First-principles data

## Cs2H6NaY in Fm-3m
HSE06 results
calculated minimum direct band gap: 4.00 eV
calculated E_g (with SOC): 3.93 eV